Crystal, System, Method, Remark, Initial-state Zn 1s binding-energy shift (relative to its element's mean in the defect-free film) [eV], Initial-state Zn 1s binding-energy shift (relative to the same atom without the defect) [eV]
"amorphous mixed oxide of indium, gallium and zinc in the atomic proportions 2:1:3", "Zn atom (bonded to 4 O; 3.69 Å from the defect) at an O vacancy holding one H (charge -1; as H on metal; the missing O was bonded to 1 In and 3 Zn; nearest metals In at 1.6 Å, Zn at 2.0 Å, Zn at 2.0 Å, Zn at 2.2 Å and Zn at 3.1 Å)", r²SCAN, "not checked against measurements; a learned potential made the glass; it may ionize in a larger cell; metals trap two of the electrons, and in HSE06 such forms are almost never as stable as charge +1; without the cell's charged background, about 0.2 eV higher per unit of positive charge; with the core hole its sign may differ", 0.08, -0.05
amorphous Ga-Zn oxide (Ga:Zn = 1:1), "Zn atom (bonded to 4 O; 2.59 Å from the defect) at interstitial H (charge -1; as a hydroxyl; nearest metals Ga at 2.5 Å, Ga at 2.6 Å, Zn at 2.6 Å, Zn at 2.9 Å and Zn at 3.4 Å)", r²SCAN, "not checked against measurements; a learned potential made the glass; metals trap two of the electrons; includes a lasting rearrangement of the glass; without the cell's charged background, about 0.2 eV higher per unit of positive charge; with the core hole its sign may differ", 0.27, 0.28
amorphous In-Zn-O with In:Zn = 1:3, "Zn atom (bonded to 4 O; 3.40 Å from the defect) at an O vacancy holding one H (charge +1; as H on metal; the missing O was bonded to 1 In and 3 Zn; nearest metals In at 1.8 Å, Zn at 2.1 Å, Zn at 2.2 Å, Zn at 2.2 Å and In at 3.3 Å)", r²SCAN, "not checked against measurements; a learned potential made the glass; without the cell's charged background, about 0.2 eV higher per unit of positive charge; with the core hole its sign may differ", -0.01, 0.16
amorphous In-Zn-O with In:Zn = 1:2, "Zn atom (neighbours O at 1.90, 1.91 and 1.93 Å; nearest metal Zn at 2.97 Å; 2.21 Å from the defect) at an O vacancy (charge +2; the missing O was bonded to 3 In and 1 Zn; nearest metals In at 2.2 Å, Zn at 2.2 Å, In at 2.5 Å, In at 2.5 Å and Zn at 3.2 Å)", r²SCAN, "not checked against measurements; a learned potential made the glass; includes a lasting rearrangement of the glass; without the cell's charged background, about 0.2 eV higher per unit of positive charge; with the core hole its sign may differ", 0.91, 1.01
"amorphous mixed oxide of indium, gallium and zinc in the atomic proportions 1:3:6", "Zn atom (bonded to 4 O; 3.90 Å from the defect) at an O vacancy (charge +2; the missing O was bonded to 1 Ga and 2 Zn; nearest metals Zn at 1.8 Å, Ga at 2.4 Å, Zn at 2.5 Å, Zn at 2.7 Å and Ga at 2.8 Å)", r²SCAN, "not checked against measurements; a learned potential made the glass; includes a lasting rearrangement of the glass; without the cell's charged background, about 0.2 eV higher per unit of positive charge; with the core hole its sign may differ", -0.16, -0.13
"amorphous mixed oxide of indium, gallium and zinc in the atomic proportions 1:3:2", "Zn atom (bonded to 4 O and 1 H; to 4 O without the defect; 1.67 Å from the defect) at an O vacancy holding one H (charge +1; as H on metal; the missing O was bonded to 2 Ga and 2 Zn; nearest metals Zn at 1.7 Å, Ga at 1.9 Å, Ga at 2.3 Å, Zn at 2.4 Å and Ga at 3.4 Å)", r²SCAN, "not checked against measurements; a learned potential made the glass; without the cell's charged background, about 0.2 eV higher per unit of positive charge; with the core hole its sign may differ", 0.47, 0.47
amorphous In-Ga-Zn oxide (In:Ga:Zn = 1:1:2), "Zn atom (bonded to 4 O; 3.76 Å from the defect) at an O vacancy (charge +2; the missing O was bonded to 1 Ga and 3 Zn; nearest metals Zn at 2.1 Å, Zn at 2.3 Å, Ga at 2.9 Å, Zn at 2.9 Å and Zn at 3.4 Å)", r²SCAN, "not checked against measurements; a learned potential made the glass; without the cell's charged background, about 0.2 eV higher per unit of positive charge; with the core hole its sign may differ", -0.34, 0.00
"amorphous mixed oxide of indium, gallium and zinc in the atomic proportions 5:1:6", "Zn atom (neighbours O at 1.94, 1.98 and 2.03 Å; H at 1.64 Å; nearest metal Zn at 2.87 Å; 1.64 Å from the defect) at an O vacancy holding one H (charge +1; as H on metal; the missing O was bonded to 1 In and 2 Zn; nearest metals Zn at 1.9 Å, Zn at 2.0 Å, In at 2.3 Å, Zn at 2.8 Å and Zn at 3.1 Å)", r²SCAN, "not checked against measurements; a learned potential made the glass; includes a lasting rearrangement of the glass; without the cell's charged background, about 0.2 eV higher per unit of positive charge; with the core hole its sign may differ", 0.46, 0.69